* wurtzite BeO in P63mc, F on O's site next to interstitial H, charge 0, atom: Be with 1 F at 1.56 Å and 3 O at 1.62 Å, 1.6 Å from the defect: HSE06 ΔSCF on r2SCAN geometries (remark: such values missed their lab check, which had only other elements) core-level Be 1s binding-energy shift (relative to the perfect crystal) 0.41 eV